| Crystal | Space group | Functional | Theoretical energy gap [eV] |
|---|---|---|---|
| VGe2 | Pnma | DFT (LDA) | 0.00 |